compound, symmetry, case, theory, remark, result
AgCd7Hg8S8Se8, "P1, triclinic", -, r2SCAN+rVV10, -, shear modulus 11 GPa; Young's modulus 32 GPa
double perovskite InO6Sr2Ta, -, -, r²SCAN, -, depth of the self-trapped hole's level 1.72 eV; hole self-trapping energy 0.59 eV
Nb5N6 (niobium nitride), "P6_3/mcm, hexagonal", dilute Rh dopant, r²SCAN, -, heat of solution of Rh 1.66 eV; heat of solution of Rh at saturation 1.79 eV; change of volume by one atom of Rh 1.1 Å³
silver aluminum oxide (AgAlO2), "P6_3/mmc, hexagonal", (10-10) surface, "HSE06, as a correction to r2SCAN+rVV10", -, ionisation energy by HSE06 6.37 eV; electron affinity by HSE06 at the most stable face 3.49 eV
Pd5Te7 (palladium telluride), "C2/m, monoclinic", -, r2SCAN+rVV10, -, volume 23.8 Å³/atom
SnGe2Si, I-42d, -, "derived from HSE06, and from the study of doping limits (r2SCAN, against HSE06's band edges)", -, span between the two doping limits 2.67 eV
BaAl2Si2 (barium aluminum silicide), "Pnma, orthorhombic", (001) surface, the study of adsorption in HSE06+D4 (starting from r2SCAN's structures), at this coverage, adsorption energy of H by HSE06+D4 -0.65 eV; adsorption energy of CO by HSE06+D4 -0.60 eV; adsorption energy of H less that of CO by HSE06+D4 -0.05 eV
LiPd5Cu2 intermetallic, "I4/mmm, tetragonal", -, r²SCAN, -, shear modulus 55 GPa; Young's modulus 148 GPa
fergusonite yttrium tantalate, "C2/c, monoclinic", Na interstitial, "r2SCAN, against HSE06's band edges", -, "defect's donor level, below the conduction-band bottom 1.02 eV; defect's deepest level, from the nearer band edge 1.02 eV"
FeCo5Ga2, I4/mmm, -, r²SCAN, -, largest atomic moment 3.04 μB; magnetisation 1.37 T; size of the spin polarisation at Fermi level 17 %; lead of parallel spins over the best other order 22 meV per magnetic atom
BiLiO6Si2, "C2/c, monoclinic", -, r²SCAN, -, shear modulus 49 GPa; Young's modulus 122 GPa
SrPbTi2O6 (strontium lead titanium oxide), "Amm2, orthorhombic", -, r²SCAN, -, volume 12.4 Å³/atom
Ba3O, R-3, (11-23) surface, r²SCAN, -, surface energy 0.20 J/m2
ZrAl3-type Pd3In, I4/mmm, (001) surface, r²SCAN, -, surface energy 1.59 J/m2
MoGa26As27 (molybdenum gallium arsenide), "F-43m, cubic", -, r²SCAN, -, net moment 0.00 μB/atom
V4GaC3, P63/mmc, dilute Si solute, PBEsol, -, heat of solution of Si on C's site 3.19 eV; heat of solution of Si on C's site at saturation 3.57 eV; change of volume by one atom of Si on C's site 10.0 Å³